DFT results

amorphous In-Zn oxide (In:Zn = 1:1), Zn atom (with a share of the trapped electrons; neighbours O at 1.98, 2.02 and 2.10 Å; nearest metal In at 2.72 Å; 4.08 Å from the defect) at interstitial H (charge -1; as a hydroxyl; nearest metals Zn at 2.5 Å, Zn at 2.6 Å, Zn at 2.7 Å, In at 2.9 Å and Zn at 3.2 Å) by r²SCAN (remark: a learned potential made the glass; it may ionize in a larger cell; metals trap two of the electrons, and in HSE06 such forms are almost never as stable as charge +1) → increase in s-electron count within the atomic sphere relative to the same atom without the defect 0.07
amorphous In-Zn oxide (In:Zn = 1:3), Zn atom (with a share of the trapped electrons; neighbours O at 1.98, 2.03 and 2.08 Å; nearest metal Zn at 2.86 Å; 4.31 Å from the defect) at interstitial H (charge -1; as a hydroxyl; nearest metals In at 2.4 Å, In at 2.5 Å, Zn at 2.6 Å, Zn at 2.8 Å and In at 3.0 Å) by r²SCAN (remark: a learned potential made the glass; it may ionize in a larger cell; metals trap two of the electrons, and in HSE06 such forms are almost never as stable as charge +1) → increase in s-electron count within the atomic sphere relative to the same atom without the defect 0.07
amorphous InZnO_x (In/Zn = 2/1), In atom (with a share of the trapped electrons; neighbours O at 2.14, 2.19, 2.24 and 2.38 Å; nearest metal Zn at 2.84 Å; 1.81 Å from the defect) at an O vacancy holding one H (charge -1; as H on metal; the missing O was bonded to 2 In and 2 Zn; nearest metals Zn at 1.8 Å, In at 1.8 Å, Zn at 2.3 Å, In at 2.3 Å and Zn at 3.3 Å) by r²SCAN (remark: a learned potential made the glass; the structure isn't a minimum in HSE06; it may ionize in a larger cell; metals trap two of the electrons, and in HSE06 such forms are almost never as stable as charge +1) → increase in s-electron count within the atomic sphere relative to the same atom without the defect 0.13
amorphous In-Ga-Zn-O (In:Ga:Zn = 1:1:4), Zn atom (with a share of the trapped electrons; neighbours O at 1.94 and 2.06 Å; nearest metal Zn at 2.50 Å; 1.07 Å from the defect) at an O vacancy with one H 2.9 Å away (charge -1; as H on metal; the missing O was bonded to 4 Zn; the metals nearest to the vacant site are Zn at 1.1 Å, Zn at 1.6 Å, Zn at 2.2 Å, Zn at 3.2 Å and Zn at 3.3 Å) by r²SCAN (remark: a learned potential made the glass; metals trap two of the electrons, and in HSE06 such forms are almost never as stable as charge +1; includes a lasting rearrangement of the glass) → increase in s-electron count within the atomic sphere relative to the same atom without the defect 0.14
amorphous InGaO_x (In/Ga = 1/2), In atom (with a share of the trapped electrons; neighbours O at 2.19, 2.21, 2.26, 2.29 and 2.44 Å; nearest metal Ga at 2.58 Å; 2.74 Å from the defect) at interstitial H (charge -1; as a hydroxyl; nearest metals Ga at 2.4 Å, In at 2.7 Å, Ga at 2.8 Å, Ga at 3.1 Å and Ga at 3.2 Å) by r²SCAN (remark: a learned potential made the glass; metals trap two of the electrons, and in HSE06 such forms are almost never as stable as charge +1; includes a lasting rearrangement of the glass) → increase in s-electron count within the atomic sphere relative to the same atom without the defect 0.12
amorphous InZnO_x (In/Zn = 5/1), In atom (with a share of the trapped electrons; neighbours O at 2.16, 2.20, 2.21 and 2.22 Å; nearest metal In at 2.88 Å; 1.73 Å from the defect) at an O vacancy (charge 0; the missing O was bonded to 3 In; nearest metals In at 1.6 Å, In at 1.7 Å, In at 2.0 Å and In at 3.8 Å) by r²SCAN (remark: a learned potential made the glass) → increase in s-electron count within the atomic sphere relative to the same atom without the defect 0.07
amorphous-phase Ga$_{2}$O$_{3}$, Ga atom (with a share of the trapped electrons; neighbours O at 1.89, 1.92 and 2.08 Å; nearest metal Ga at 2.54 Å; 1.28 Å from the defect) at an O vacancy with one H 2.9 Å away (charge -1; as H on metal; the missing O was bonded to 3 Ga; the metals nearest to the vacant site are Ga at 1.3 Å, Ga at 1.6 Å, Ga at 2.6 Å, Ga at 3.5 Å and Ga at 3.5 Å) by r²SCAN (remark: a learned potential made the glass; metals trap two of the electrons) → increase in s-electron count within the atomic sphere relative to the same atom without the defect 0.13
amorphous In-Ga-Zn-O (In:Ga:Zn = 1:3:6), Zn atom (with a share of the trapped electrons; neighbours O at 1.93, 2.06 and 2.09 Å; nearest metal Ga at 2.47 Å; 1.67 Å from the defect) at an O vacancy holding one H (charge -1; as H on metal; the missing O was bonded to 1 Ga and 3 Zn; nearest metals Zn at 1.7 Å, Ga at 1.8 Å, Zn at 2.1 Å, Zn at 2.1 Å and Ga at 3.4 Å) by r²SCAN (remark: a learned potential made the glass; it may ionize in a larger cell; metals trap two of the electrons, and in HSE06 such forms are almost never as stable as charge +1) → increase in s-electron count within the atomic sphere relative to the same atom without the defect 0.07
amorphous InGaZnO4, In atom (with a share of the trapped electrons; neighbours O at 2.23, 2.23, 2.25 and 2.41 Å; nearest metal In at 2.98 Å; 1.84 Å from the defect) at an O vacancy holding one H (charge -1; as H on metal; the missing O was bonded to 3 In; nearest metals In at 1.7 Å, In at 1.8 Å, In at 2.2 Å, Zn at 3.1 Å and In at 3.2 Å) by r²SCAN (remark: a learned potential made the glass; it may ionize in a larger cell; metals trap two of the electrons, and in HSE06 such forms are almost never as stable as charge +1) → increase in s-electron count within the atomic sphere relative to the same atom without the defect 0.19
amorphous In-Ga-Zn-O (In:Ga:Zn = 2:1:1), Zn atom (with a share of the trapped electrons; neighbours O at 1.96 and 1.98 Å; H at 2.00 Å; nearest metal Ga at 2.47 Å; 1.53 Å from the defect) at an O vacancy holding one H (charge -1; as H on metal; the missing O was bonded to 1 In, 1 Ga and 1 Zn; nearest metals Zn at 1.5 Å, Ga at 1.8 Å, In at 2.0 Å, Ga at 2.7 Å and Zn at 3.5 Å) by r²SCAN (remark: a learned potential made the glass; the structure isn't a minimum in HSE06; it may ionize in a larger cell; metals trap two of the electrons, and in HSE06 such forms are almost never as stable as charge +1) → increase in s-electron count within the atomic sphere relative to the same atom without the defect 0.07
amorphous-phase In$_{2}$O$_{3}$, In atom (with a share of the trapped electrons; neighbours O at 2.15, 2.20, 2.20, 2.27 and 2.37 Å; nearest metal In at 2.82 Å; 2.1 Å from the defect) at an O vacancy with one H 2.6 Å away (charge -1; as H on metal; the missing O was bonded to 4 In; the metals nearest to the vacant site are In at 1.8 Å, In at 2.1 Å, In at 2.3 Å, In at 3.0 Å and In at 3.9 Å) by r²SCAN (remark: a learned potential made the glass; it may ionize in a larger cell; metals trap two of the electrons, and in HSE06 such forms are almost never as stable as charge +1) → increase in s-electron count within the atomic sphere relative to the same atom without the defect 0.06
amorphous In-Ga-Zn oxide (In:Ga:Zn = 1:1:2), In atom (with a share of the trapped electrons; neighbours O at 2.10, 2.19, 2.20 and 2.30 Å; nearest metal Zn at 2.87 Å; 1.86 Å from the defect) at an O vacancy (charge 0; the missing O was bonded to 1 In, 1 Ga and 2 Zn; nearest metals Zn at 1.8 Å, In at 1.9 Å, Zn at 1.9 Å, Ga at 2.5 Å and Zn at 3.4 Å) by r²SCAN (remark: a learned potential made the glass) → increase in s-electron count within the atomic sphere relative to the same atom without the defect 0.07
amorphous Ga-Zn oxide (Ga:Zn = 5:1), Ga atom (with a share of the trapped electrons; neighbours O at 1.86, 1.87 and 1.91 Å; nearest metal Ga at 2.40 Å; 2.39 Å from the defect) at interstitial H (charge -1; as a hydroxyl; nearest metals Ga at 2.3 Å, Ga at 2.4 Å, Ga at 2.4 Å, Zn at 2.7 Å and Ga at 3.1 Å) by r²SCAN (remark: a learned potential made the glass; metals trap two of the electrons; includes a lasting rearrangement of the glass) → increase in s-electron count within the atomic sphere relative to the same atom without the defect 0.11
amorphous GaZnO_x (Ga/Zn = 1/1), Ga atom (with a share of the trapped electrons; neighbours O at 1.84, 1.97 and 1.98 Å; nearest metal Zn at 2.65 Å; 1.62 Å from the defect) at an O vacancy (charge 0; the missing O was bonded to 1 Ga and 3 Zn; nearest metals Zn at 1.6 Å, Ga at 1.6 Å, Zn at 1.8 Å, Ga at 3.0 Å and Zn at 3.0 Å) by r²SCAN (remark: a learned potential made the glass) → increase in s-electron count within the atomic sphere relative to the same atom without the defect 0.10
amorphous In-Ga-Zn-O (In:Ga:Zn = 1:4:1), In atom (with a share of the trapped electrons; neighbours O at 2.25, 2.30, 2.35 and 2.44 Å; nearest metal Zn at 3.21 Å; 2.29 Å from the defect) at an O vacancy (charge 0; the missing O was bonded to 1 In, 1 Ga and 1 Zn; nearest metals In at 2.3 Å, Zn at 2.3 Å, Ga at 2.6 Å, Ga at 2.6 Å and Zn at 3.2 Å) by r²SCAN (remark: a learned potential made the glass; it may ionize in a larger cell; includes a lasting rearrangement of the glass) → increase in s-electron count within the atomic sphere relative to the same atom without the defect 0.32